compound; symmetry; system; functional; remark; result; lab value
Bi1 O5 Ti2; Pbam; -; r2SCAN+U+rVV10; -; "crystallographic density D_x 6.43 g/cm3; E_compound − E_competing phases 100 meV atom⁻¹"; -
Ag1 La1 O4 Ru1; P1; -; r2SCAN+U; -; net spin moment 0.03 μ_B/atom; -
Ca1 In2 O2; Cm; -; r²SCAN; -; "crystallographic density D_x 5.98 g/cm3; E_compound − E_competing phases 42 meV atom⁻¹; cohesive energy 4.39 eV atom⁻¹; DOS(E_F) 0.12 per eV per atom"; -
VSb2O4; P42/mbc; -; r²SCAN; -; "max. atomic moment 1.79 Bohr magnetons; magnetic polarization J 0.00 T; Fermi-level spin polarization magnitude 0.00 %; lowest energy among non-FM spin configurations, referenced to FM -20 meV per magnetic atom"; -
orthorhombic MnAl6; -; -; r²SCAN; -; net spin moment 0.00 μ_B/atom; -
In2 O5 Ru1; Cc; -; r²SCAN; -; formation energy -1.52 eV atom⁻¹; -
Nd1 O5 Ru2; Pbam; -; r²SCAN; -; volume per atom 12.1 Å3/atom; -
Fe2 Nb1 Sb1; P21/c; -; r2SCAN+rVV10; -; net spin moment 0.00 μ_B/atom; -
As1 Fe1 Ni1(001) surface; P4/nmm; -; PBEsol; -; γ_surf 1.01 J/m²; -
Mo2 N5 Ta1; Pca21; -; r²SCAN; -; "crystallographic density D_x 8.22 g/cm3; cohesive energy 6.02 eV atom⁻¹"; -
Au1 O5 Pb1 Sc1; P4212; spin-restricted; r2SCAN+rVV10; -; volume per atom 11.7 Å3/atom; -
Fe3 Zn1; P63/mmc; -; PBEsol; -; formation energy 0.08 eV atom⁻¹; -
Cr3 O8; P-3; -; r2SCAN+U; -; "crystallographic density D_x 3.09 g/cm3; E_compound − E_competing phases 78 meV atom⁻¹"; -
B1 Pd1; Pnma; -; r²SCAN; -; "crystallographic density D_x 9.11 g/cm3; E_compound − E_competing phases 203 meV atom⁻¹; cohesive energy 5.15 eV atom⁻¹; DOS(E_F) 0.33 per eV per atom"; -
Al1 Ge1 Mn2 Nd2 Si2; Amm2; -; r²SCAN; -; formation energy -0.65 eV atom⁻¹; -
B1 Co1 Fe1; Ima2; -; r²SCAN; -; net spin moment 1.24 μ_B/atom; -
Co3 Fe1 Ni4 Si4; P63/mmc; -; r²SCAN; the magnetic order is undecided; net spin moment 0.49 μ_B/atom; -
Ca2 O5 Y2; C2/m; -; r²SCAN; -; "crystallographic density D_x 4.33 g/cm3; E_compound − E_competing phases 94 meV atom⁻¹; cohesive energy 6.44 eV atom⁻¹"; -
Gd3 Nb4 O3; Pm; -; r²SCAN; the magnetic order is undecided; "max. atomic moment 7.66 Bohr magnetons; magnetic polarization J 0.25 T; Fermi-level spin polarization magnitude 4 %; lowest energy among non-FM spin configurations, referenced to FM -4 meV per magnetic atom"; -
Cu3 Ru3 Ti4; Pm; -; r²SCAN; -; net spin moment 0.01 μ_B/atom; -
Ir1 Mg3 O5; Pmn21; -; r²SCAN; -; volume per atom 9.8 Å3/atom; -
O4 Ru1 Tl1; P2/c; -; r²SCAN; -; net spin moment 0.00 μ_B/atom; -
Ge4 La5 Y1; P1; -; r²SCAN; the magnetic order is undecided; net spin moment 0.00 μ_B/atom; -
Fe1 O3 Tb1; R3c; -; r²SCAN; -; "maximum altermagnetic spin splitting 0.13 eV; mean altermagnetic band splitting 0.025 eV; energy of the lowest non-altermagnetic order relative to the lowest altermagnetic order 84.9 meV per magnetic atom"; -
YZrFe3Al; P63mc; -; r²SCAN; -; "max. atomic moment 2.52 Bohr magnetons; magnetic polarization J 0.00 T; Fermi-level spin polarization magnitude 0.00 %; lowest energy among non-FM spin configurations, referenced to FM -76 meV per magnetic atom"; -
Ba1 C1 O3; Cmcm; -; r²SCAN; -; formation energy -2.37 eV atom⁻¹; Ba1 C1 O3 (witherite, Pnma): formation enthalpy -2.527 eV/atom (298 K)
CaCO3; Cmcm; -; r²SCAN; -; "crystallographic density D_x 2.28 g/cm3; E_compound − E_competing phases 104 meV atom⁻¹; cohesive energy 5.97 eV atom⁻¹"; CaCO3 (R-3c): density 2.7 g/cm³ (298 K), cohesive energy 2849.3 kJ/mol (298 K, standard enthalpy of atomisation)
Be2 C2 Si1(201) surface; P-4m2; -; r2SCAN+rVV10; may be polar; γ_surf 2.14 J/m²; -
Co1 F6 Sb1; P-1; -; r2SCAN+U+rVV10; -; net spin moment 0.00 μ_B/atom; -
Al1 Co2 Pr2; Immm; -; r²SCAN; -; formation energy -0.12 eV atom⁻¹; -
Bi5 Ge4 Hf1; P-3m1; -; r2SCAN+rVV10; -; net spin moment 0.00 μ_B/atom; -
K4 Nb4 O24 Sr4 Tc3 Ti1; P-43m; -; r²SCAN; the magnetic order is undecided; net spin moment 0.07 μ_B/atom; -